Calculated properties

With DFT-PBEsol, we obtain for Zr₄MoGe₃ (space group I4/mcm) a single-crystal elastic constant C33 of 279.8 GPa, a single-crystal elastic constant C44 of 51.50 GPa, a Poisson's ratio νH in the Hill approximation of 0.284, a polycrystalline longitudinal sound velocity of 5.702 km s⁻¹, a S-wave velocity of the polycrystalline material of 3.134 km s⁻¹ and a Debye temperature ΘD from the average sound velocity of 396.9 K.
Calculations on Ca₆HfSe₅S₃ (space group Fmm2) with WC (remark: doubtful: it includes the strain energy of another functional's geometry) yield a formation energy per atom of -1.98 eV atom⁻¹.
Calculations on the (110) facet of PbHfO₃ (space group C2/m) (7.5 Å thick) with rev-vdW-DF2 (remark: doubtful: it includes the strain energy of another functional's geometry) yield a surface energy of 0.74 J/m².
Calculations on the (110) facet of CoNiCuAl₃ (space group P4mm) (8.1 Å thick) with DFT (r2SCAN) (remark: doubtful) yield a vacuum work function of 4.75 eV.